Simulation summary

Within PET-OMat-S (machine-learned potential), ordered FeSe0.5Te0.5 in P-3m1, trigonal is found to have a min. optical phonon freq. at Γ (imag. as negative) of 55.80 1/cm. CSi3 in R3m, rhombohedral (-1% uniaxial strain along [0001]) was studied in GFN1-xTB (tight binding) (remark: doubtful: it relaxed to a cell whose proportions differ from the given one's by over 8%), where its min. optical phonon freq. at Γ (imag. as negative) equals 130.1 1/cm. HfSSe in P3m1 (at 0.5 GPa) was studied in PBE+D3(BJ), where its min. optical phonon freq. at Γ (imag. as negative) equals 109.8 1/cm. In2ScLaO6 (indium scandium lanthanum oxide) in P-6m2, hexagonal was studied in MACE-MPA-0 (machine-learned potential), where its min. optical phonon freq. at Γ (imag. as negative) equals -163.4 1/cm. Within DFT (LDA), cubic K3Sb in Fm-3m, cubic is found to have a min. optical phonon freq. at Γ (imag. as negative) of 65.51 1/cm. Within PET-OMat-S (machine-learned potential), PbHgZn2Te4 (lead mercury zinc telluride) in Cm, monoclinic is found to have a min. optical phonon freq. at Γ (imag. as negative) of 17.38 1/cm. Within PET-OMat-S (machine-learned potential), Pt6PbSi2 (platinum lead silicide) in P-6, hexagonal is found to have a min. optical phonon freq. at Γ (imag. as negative) of 20.40 1/cm. In2GaAlO6 in R3 was studied in DFT-PBE, where its min. optical phonon freq. at Γ (imag. as negative) equals 134.7 1/cm, its one-third of the trace of the high-frequency dielectric tensor equals 4.497 and its orientationally averaged refractive index in the long-wavelength limit equals 2.121. Within DFT-PBEsol, ordered Ge0.5Si0.5O2 in C2221, orthorhombic (+1% uniaxial strain along [001]) is found to have a min. optical phonon freq. at Γ (imag. as negative) of 62.61 1/cm, a one-third of the trace of the high-frequency dielectric tensor of 2.567 and an orientationally averaged refractive index in the long-wavelength limit of 1.602. Within PET-OMat-S (machine-learned potential), Cs2GeSnI6 in P4/m is found to have a min. optical phonon freq. at Γ (imag. as negative) of -114.5 1/cm. Within DFT (LDA), ordered In0.5Ga0.5N in P-4m2, tetragonal (+4.5% uniaxial strain along [001]) is found to have a min. optical phonon freq. at Γ (imag. as negative) of 143.4 1/cm. Within SevenNet-0 (machine-learned potential), MgLi2 intermetallic in Fd-3m, cubic (+1% biaxial strain in the (001) plane) is found to have a min. optical phonon freq. at Γ (imag. as negative) of -26.27 1/cm. Within PET-OMat-S (machine-learned potential), ordered In0.5Ga0.5P0.5Sb0.5 in P3m1, trigonal (+2.4% biaxial strain in the (0001) plane, other dimensions held) is found to have a min. optical phonon freq. at Γ (imag. as negative) of 46.55 1/cm. Within SevenNet-0 (machine-learned potential), In4N6SiZn in Cm, monoclinic is found to have a min. optical phonon freq. at Γ (imag. as negative) of 92.78 1/cm. InBP2 in P-4m2 was studied in DFT-PBEsol, where its min. optical phonon freq. at Γ (imag. as negative) equals 113.3 1/cm. Within DFT-PBEsol, ordered Hf0.5Zr0.5O2 in Pban, orthorhombic is found to have a min. optical phonon freq. at Γ (imag. as negative) of 94.53 1/cm, a one-third of the trace of the high-frequency dielectric tensor of 5.368 and an orientationally averaged refractive index in the long-wavelength limit of 2.317. GeO6SiZr in P2, monoclinic was studied in rigid-ion Morse (force field), where its min. optical phonon freq. at Γ (imag. as negative) equals -38.70 1/cm. ZrV3C4 in R-3m was studied in PET-MAD-S 1.6 (machine-learned potential), where its min. optical phonon freq. at Γ (imag. as negative) equals 141.9 1/cm. Na3P (sodium phosphide) in Fm-3m, cubic (on the lattice of Na3As) was studied in PET-OMat-S (machine-learned potential), where its min. optical phonon freq. at Γ (imag. as negative) equals 70.26 1/cm. C2SiTi in P3m1, trigonal (+2% biaxial strain in the (0001) plane) was studied in DFT (LDA), where its min. optical phonon freq. at Γ (imag. as negative) equals 218.9 1/cm. Cd5S2SeTe2 in R3m (-2.25% uniaxial strain along [0001], other dimensions held) was studied in PET-MAD-S 1.6 (machine-learned potential), where its min. optical phonon freq. at Γ (imag. as negative) equals 17.47 1/cm. Within DFT-PBE, ordered Cd0.5Zn0.5S in P3m1, trigonal (-0.75% uniaxial strain along [1-100]) is found to have a min. optical phonon freq. at Γ (imag. as negative) of 53.31 1/cm. Within MACE-MPA-0 (machine-learned potential), VNbC2 in P-6m2 is found to have a min. optical phonon freq. at Γ (imag. as negative) of 168.9 1/cm. GeTiO3 in P4mm was studied in DFT-PBE, where its min. optical phonon freq. at Γ (imag. as negative) equals -94.24 1/cm, its one-third of the trace of the high-frequency dielectric tensor equals 5.804, its orientationally averaged refractive index in the long-wavelength limit equals 2.409 and its extraordinary minus ordinary refractive index equals -0.027.